Sr2Rh3IrGa4 (P-4m2); r²SCAN; resistivity times mean free path along worst axis 49.0 ×10⁻¹⁶ Ω m²
AgAu$_{2}$CuMg$_{2}$Zr$_{2}$ (P$\bar{4}$m2); r²SCAN; colour CIELAB (L*) 76; colour CIELAB (a*) -3; colour CIELAB (b*) 10; colour CIELAB (C*) 11
Pd6BiTe (P4/mmm); r²SCAN (remark: metallic, and in good metals electrons carry most of the heat); bulk over shear modulus 6.67; longitudinal sound speed 3.77 km/s; transverse sound speed 1.33 km/s; mean sound speed 1.51 km/s; Debye temperature 175 K; minimum lattice thermal conductivity 0.54 W/(m K)
F$_{5}$H$_{8}$N$_{2}$V (Pnma); r²SCAN+U+rVV10 shifted to the HSE06 gap; refractive index at 589 nm (along a) 1.50; refractive index at 589 nm (along b) 1.48; refractive index at 589 nm (along c) 1.51
Cu$_{2}$Se$_{4}$SnSr (I222); r²SCAN+rVV10; field gradient Vzz (Sr) 1.49 ×10²¹ V/m²; field gradient's asymmetry (Sr) 0.50; quadrupole coupling size (Sr) 11.0 MHz; highest NQR line (Sr) 1.79 MHz; field gradient Vzz (Cu) -7.75 ×10²¹ V/m²; field gradient's asymmetry (Cu) 0.18
C$_{8}$H$_{7}$BrO (Cc); r²SCAN with spin–orbit coupling; valence spin splitting 6 meV; valence spin splitting coefficient α 0.07 eV Å; conduction spin splitting 0.00 meV
PaTe$_{8}$Tl$_{4}$Y$_{3}$ (R$\bar{3}$m); r²SCAN+rVV10; states at Fermi level with spin-orbit coupling 0.22 per eV per atom
AuBa$_{3}$Pt$_{8}$ (R3m); r²SCAN; resistivity times mean free path along worst axis 16.1 ×10⁻¹⁶ Ω m²
Rb2WCl2F4 (C2/m); HSE06; computed band gap 2.52 eV
FeMn$_{3}$W$_{2}$ (R$\bar{3}$m); r²SCAN; net moment 0.00 μB/atom
NaBi2SbO6 (R3); r²SCAN; hole mass (in the ab plane) 5.2 m_e; hole mass (along c) 16 m_e
GaNOZn (Pca2$_{1}$); r²SCAN; bulk modulus 170 GPa
Br$_{8}$Cs$_{2}$Pb$_{3}$ (C2/m); r²SCAN+rVV10; mean electron mass 0.61 m_e
Fe2Rh5Ir2 (P-1); r²SCAN; resistivity times mean free path along worst axis 14.3 ×10⁻¹⁶ Ω m²
BaTe$_{2}$ (C2/m); r²SCAN+rVV10 shifted to the HSE06 gap; refractive index at 589 nm (perpendicular to the ab plane) 2.58; refractive index at 589 nm (along b) 2.62; refractive index at 589 nm (along a) 4.28
YPdAu2 (Fmmm); r²SCAN; interband ε2 (0.5 eV) 11; interband ε2 (0.75 eV) 21; interband ε2 (1 eV) 26; interband ε2 (1.25 eV) 19; interband ε2 (1.5 eV) 20; interband ε2 (2 eV) 14